{"compound": "P2Te5", "space_group": "C2/m", "method": "rVV10", "E_form [eV per atom]": 0.14}
{"compound": "Ta-Ru-Co-Cu compound TaRuCoCu", "space_group": "F-43m, #216", "method": "DFT (LDA)", "E_form [eV per atom]": -0.08}
{"compound": "MgPb2SnS4 (magnesium lead tin sulfide)", "space_group": "C2/m, #12", "method": "PET-OMat-S (machine-learned potential)", "E_form [eV per atom]": -0.70}
{"compound": "Y-Mg-Al compound Y2MgAl", "space_group": "P4/mmm, #123", "method": "DFT (r2SCAN)", "E_form [eV per atom]": -0.32}
{"compound": "Y2SnSe4 (yttrium tin selenide)", "space_group": "C2/m, #12", "method": "DFT (LDA)", "E_form [eV per atom]": -1.43}
{"compound": "Hf3MoC2Si2", "space_group": "P3m1, #156", "method": "r²SCAN+rVV10", "E_form [eV per atom]": -0.73}
{"compound": "LaIrCo2", "space_group": "C2/m", "method": "vdW-DF-cx", "E_form [eV per atom]": -0.12}
{"compound": "Zn-Cu-Al compound Zn2CuAl3", "space_group": "P-3m1, #164", "method": "DFT (r2SCAN)", "E_form [eV per atom]": 0.09}
{"compound": "Mn2HgSeTe2", "space_group": "Cm", "method": "AM05", "remark": "not the ground state; doubtful: it includes the strain energy of another functional's geometry", "E_form [eV per atom]": -0.05}
{"compound": "Zr2Ta3Nb3O12 (zirconium tantalum niobium oxide)", "space_group": "P1, #1", "method": "AM05", "remark": "doubtful: it includes the strain energy of another functional's geometry", "E_form [eV per atom]": -2.71}
{"compound": "In2GaAlSb4", "space_group": "P-4m2", "method": "DFT (PBEsol)", "E_form [eV per atom]": -0.08}
{"compound": "SnSe (tin selenide)", "space_group": "P3m1, #156", "method": "LAK", "remark": "doubtful: it includes the strain energy of another functional's geometry", "E_form [eV per atom]": -0.34, "measured": "SnSe (SOL-B): formation enthalpy = -22.6 kcal/mol (298 K)"}